First-principles data

HISS+SOC gives a (11-20) slab of silver gallium telluride AgGaTe₂ (R3m, no. 160) (8.9 Å thick film) a theoretical minimum vertical band gap of 1.530 eV. In the lab, bulk AgGaTe2 (chalcopyrite, I-42d) shows a band gap of 1.35 eV. LDA gives an antifluorite Mg₂C(111) slab (15.7 Å thick film) a theoretical minimum vertical band gap of 1.120 eV.